Computed values

r2SCAN+D4 gives Lu$_{2}$Te$_{3}$ (space group Fddd, No. 70) a surface tellurium vacancy formation energy of 4.10 eV.

r2SCAN+rVV10 predicts that 2H-MoTe2 (space group P63/mmc) (element: Te) has a surface tellurium vacancy formation energy of 1.88 eV.